First-principles data

Task: estimate the WC result for LiBa2TiO6 (Fm-3m) (remark: doubtful).
Answer: volume 13.2 Å³ per atom